Simulation summary

According to r2SCAN with semicore states, an In atom (bonded to 6 O at 2.05 to 2.30 Å) in non-crystalline In–Ga–Zn oxide with [In]:[Ga]:[Zn] = 1:2:1 (defect-free, quenched sample 7) (remark: such values missed their lab check, which had only other elements; a learned potential made the glass) has a ¹¹⁵In nuclear quadrupole coupling constant (C_Q) of -204 MHz.
At the r2SCAN+rVV10 level, a short-circuited Mo(110)/wurtzite Al0.67Sc0.33N(0001)/Mo(110) capacitor (8 cation planes thick, ordered alloy with zigzag chains of the rarer cation, bcc Mo strained to fit the film, abrupt single-domain model, with Ru in place of the metal of the electrode's first plane at its top interface, polarized away from the top interface) (remark: not checked against measurements) shows an average out-of-plane polar off-centering of cations relative to anions in the bulk of 0.50 Å.
At the ωB97M-V/C-PCM//B3LYP-D4 level, wet-etch cleavage of the Si-C bond of SiF3-C2H5 by F⁻ in water (cluster stand-in for an as-deposited or plasma-exposed low-k film) (3 further explicit waters, etchant at 1 mol/L, associative path) (remark: this method missed its lab check) shows a ΔG of the reactant complex vs. separated reactants (25 °C) of 39.3 kJ mol⁻¹, a Gibbs energy of the first transition state relative to the separated reactants (Si-F forms and Si-O forms, 25 °C) of 93.6 kJ/mol, a Gibbs free energy change for forming the intermediate adduct from the separated reactants at 25 °C of 15.2 kJ mol⁻¹, a Gibbs energy at 25 °C of the second transition state, where the Si–C bond is cleaved and hydrogen is transferred, referenced to infinitely separated reactants of 117.1 kJ mol⁻¹ and a Gibbs free energy of the product complex relative to the separated reactants at 25 °C of -114.9 kJ mol⁻¹.
According to transition-state theory on HSE06-D3(BJ)//r2SCAN+rVV10, the etch step *GaF2 + F2(g) → *GaF2-F + F (on 1 P), where F is shared with Ga (F2 splitting its F-F bond; once the site has reacted with 2 F2) on pristine GaP(110) (1.25 nm² cell) (remark: not checked against measurements; a barrierless path may exist; a higher saddle may lie on the way; a lower path may exist; a surface atom is also pulled from its site; the molecule first splits at other atoms; the saddle covers only a later part of the step) has a log10 of the first-order rate constant (s⁻¹) for crossing the barrier from the path's starting structure at 25 °C of 2.6, a log10 of the first-order rate constant (s⁻¹) for crossing the barrier from the path's starting structure at 250 °C of 6.9 and a log10 of the first-order rate constant (s⁻¹) for crossing the barrier from the path's starting structure at 600 °C of 9.1.
At the PBEsol level, Ti randomly substituted for Sc in Al3Sc (Pm-3m) (12.0 per 100 lattice sites, or 48% of the Sc sites) shows a N(E_F) of 0.36 states/(eV atom).
At the LAK on r2SCAN geometries level, an In atom (bonded to 5 O and 1 H; to 6 O without the defect; 2.13 Å from the defect) at an O vacancy holding one H (charge +1; as H on metal; the missing O was bonded to 4 In; nearest metals In at 2.0 Å, In at 2.3 Å, In at 2.4 Å, In at 2.8 Å and In at 4.0 Å) in amorphous In2O3 (remark: such values missed their lab check, which had only other elements; a learned potential made the glass) shows a ¹¹⁵In nuclear quadrupole coupling constant (C_Q) of -230 MHz.
According to transition-state theory on PBEsol, an adsorbed Bi monomer at a type-B step (triangular microfacet) on Rh(111) (remark: the same calculation in r2SCAN+rVV10 missed its lab check on barriers) has an interlayer mass-transport rate per path, hopping mechanism, downward, at 25 °C of 3.5 s⁻¹, an interlayer mass-transport rate per path, hopping mechanism, downward, at 100 °C of 740 s⁻¹, an interlayer mass-transport rate per path, hopping mechanism, downward, at 250 °C of 320000 s⁻¹ and an interlayer mass-transport rate per path, hopping mechanism, downward, at 400 °C of 9.4e+06 s⁻¹.
At the r2SCAN level, Co diffusion along the (21-31) twin boundary in hcp Ru (remark: this method missed its lab check) shows a sum of migration energy along [-12-1-3] and any defect formation energy of 2.28 eV, an activation energy including any defect formation (in the plane, perpendicular to [-12-1-3]) of 2.87 eV, an activation energy in the easiest direction minus the bulk value of -2.52 eV and a ΔQ + E_seg for the direction of lowest activation energy, with ΔQ = Q_gb − Q_bulk of -3.02 eV.
According to PBE0-D3(BJ)//ωB97X-D3(BJ), the gas-phase dissociative electron attachment e⁻ + GeMe3(NiPr2) → GeMe2(NiPr2) + CH3⁻ (remark: not checked against measurements) has a 0 K thermochemical threshold energy of 3.23 eV.
At the ωB97X-D3(BJ) level, the entrance-channel complex of the gas-phase RuCl2(CO)3 + Zn(C2H5)2 → Ru(C2H5)Cl(CO)3 + Zn(C2H5)Cl exchange reaction (singlet) shows a Zn-Cl bond distance (bond that forms during the reaction) of 2.63 Å and a Mayer bond order of the Zn–Cl bond formed in the reaction of 0.24.
At the RPBE//rev-vdW-DF2 level, the dissociation of adsorbed CO into adsorbed C and O atoms on Mo(321) with 9.0 preadsorbed CO per nm² (1.11 nm² cell) (remark: the layer has a lower arrangement that the search missed; the surface itself rearranges; counts from the reactant's rearranged layer; the search may have missed a lower arrangement of the layer; any barrier to entering the layer is left out; no saddle was found on the path) shows a highest energy on the proposed pathway, relative to the vapour-phase reactant of -0.69 eV.
At the RPBE level, diffusion of the pair of substitutional Ni and a vacancy on Cu sites along the (211) twin boundary in θ-CuAl2 (remark: not checked against measurements; a path might leave an antisite behind; may depend on the cell's width; a lower path may exist) shows a diffusion barrier along [01-1] of 1.69 eV, a migration barrier in the plane, perpendicular to [01-1] of 1.69 eV, a migration barrier along the easiest direction, referenced to bulk of 0.42 eV and a migration barrier in the easiest direction minus the bulk's, plus the segregation energy of -0.03 eV.
At the r2SCAN+rVV10 level, a free-standing (001) slab of monoclinic (P21/c) ZrO2 with 6 cation layers (2×1 cell, bare, doped with 1 Ca for Zr and 1 O vacancy per 54 Å² cell, dopants in the outermost cation layer) (remark: not checked against measurements) shows a mean Δ bond vector, doped vs undoped, in cation layer 1 from the dopant-side face of 0.65 Å, a mean Δ bond vector, doped vs undoped, in cation layer 2 from the dopant-side face of 0.28 Å, a mean Δ bond vector, doped vs undoped, in cation layer 3 from the dopant-side face of 0.12 Å, a mean Δ bond vector, doped vs undoped, in cation layer 4 from the dopant-side face of 0.06 Å, a mean Δ bond vector, doped vs undoped, in cation layer 5 from the dopant-side face of 0.04 Å and a mean Δ bond vector, doped vs undoped, in cation layer 6 from the dopant-side face of 0.03 Å.
According to rev-vdW-DF2, the band of the umbrella of GeH3 bonded to Ge (2 modes per cell) at the reacting site after the step Ge2H6(g) → GeH3* + GeH3* (at two bonded surface atoms (bare Ge and bare Ge)) on otherwise H-covered Si(110) (1.3 nm² cell) (remark: not checked against measurements; the product may have lower forms) has an out-of-plane IR intensity per cell of 130 km/mol.
At the LAK on r2SCAN geometries level, Si3Ge (space group P-4m2) in which Sn replaces 1.04% of the Si atoms (3.8×10²⁰ cm⁻³) (ordered alloy, periodic array of neutral dopants, site beside 2 Si and 2 Ge, at the undoped r2SCAN lattice, site symmetry mm2, no spin-orbit coupling) (remark: not checked against measurements; another form is close in energy, and other methods may prefer it) shows a number of free charge carriers in the host bands per impurity atom of 0.00.
According to DD-r2SCAN, C on N's site next to Zr on Al's site in wurtzite AlN (P63mc) (in its lowest form at each charge) (remark: not checked against measurements) has a P_min (q = +1, E_F at VBM), lowest principal value of the elastic dipole tensor P_ij (P > 0 for expansion) of 13.5 eV, a middle principal elastic dipole moment at charge +1, Fermi level at VBM (sign convention: positive expands the crystal) of 17.0 eV and a P_max(q = +1, E_F = E_VBM), largest eigenvalue of the elastic dipole tensor (positive = expansion) of 17.0 eV.
At the PBEsol ΔSCF on HSE06 geometries level, an added F atom (bonded to 1 Si at 1.57 Å; 1.9 Å into the amorphous SiO2 from the interface) at a Si dangling bond (backed by three O) with added F (charge 0; 2.6 Å into the amorphous SiO2 from the interface) in a stack of SiO2 on Si(001) (model 4) (remark: atoms' shifts narrowly missed their lab check; one small model of the interface) shows a Si-VBM-referenced F 1s binding energy E_b with single-line calibration to experiment of 686.47 eV.
According to r2SCAN+rVV10//rev-vdW-DF2, SiH2Cl2(ads) → SiH2Cl(ads) + Cl(ads) over EtCp-precovered (1.9 per nm²) Co/Si-terminated CoSi(100) (1.56 nm² cell) (remark: not checked against measurements; it may split as it lands; the slab's lower magnetic state isn't used) has a reaction energy with each species adsorbed separately of -0.14 eV.
At the r2SCAN+rVV10 level, the reaction (O)2Al(OiPr)* + H2O → (O)2Al(OH)* + iPrOH (co-reactant's ligand exchange; following O-H* + AlMe2(OiPr) → O-AlMe(OiPr)* + CH4 and then O-H* + O-AlMe(OiPr)* → (O)2Al(OiPr)* + CH4; the grafted Al is bonded to two O and one OH of the surface) on hydroxylated α-Al2O3(0001) with 15.3 bridging OH/nm² (1.37 nm² cell) shows a R(H-O) in the transition-state geometry, new bond of 1.11 Å, a R(Al-O) in the transition-state geometry, new bond of 2.14 Å, a TS bond length of the O–H bond that is cleaved of 1.32 Å, a TS bond length of the Al–O bond that is cleaved of 1.87 Å and a lower bound on the size of the imaginary frequency along the reaction coordinate at the TS of 458 cm-1.
At the r2SCAN level, Cr segregated to the coincidence interface between Ru(0001) and Si-terminated 3C-SiC(111) (one solute atom per 0.76 nm², matched at 4:3 surface cells, rotated by 30°, SiC strained by 1.4% and 1.4%) (remark: not checked against measurements; an idealized interface, with no sites tried inside the SiC; includes a transfer of charge that parted faces wouldn't have) shows a surface segregation energy, substitutional solute in bulk Ru to the SiC fracture surface, negative if bound of -0.08 eV.
According to DD-r2SCAN, Sn on Ga's site next to interstitial H in wurtzite GaN (P63mc) (net spin 1 μB at charge +1 and 0 μB at charge 0, in a metastable form at charge 0) (remark: one charge is never the lowest (negative U)) has a transition level ε(+1/0) measured from the VBM of 2.38 eV and a transition level ε(+1/0) measured down from the CBM of 1.32 eV.
According to PBEsol + defect scattering theory, nitrogen displaced off-center from the silicon lattice site in NbSi2 (P6222) (remark: not checked against measurements) has an average residual resistivity per at.% over crystal directions, dilute limit of 67.9 μΩ cm per at.%.
At the DD-PBE0 on r2SCAN geometries level, interstitial Li in amorphous GeSe (charge +1, Fermi level at mid-gap, mean over cells' lowest sites) (remark: not checked against measurements; a learned potential made the glass) shows a solution energy (atomic Li reference) of -3.23 eV.
At the r2SCAN on HSE06 geometries level, a defect pair of a fluorine dopant on an oxygen site and a titanium dopant on a zirconium site in monoclinic ZrO2 (P21/c) (charge -1, spin 1, on the O site with 3 Zr at a mean 2.09 Å, about C1 symmetry, nucleus: O with 2 Zr at 1.99 to 2.07 Å and 1 Ti at 2.14 Å, 2.14 Å from the atom with the most spin) (remark: in a test radical the isotropic part was over 25% off the all-electron value) shows a ¹⁷O isotropic hyperfine coupling constant of 1.44 MHz and an electron–nuclear dipolar coupling constant T for ¹⁷O (A∥ = A_iso + 2T) of 0.37 MHz.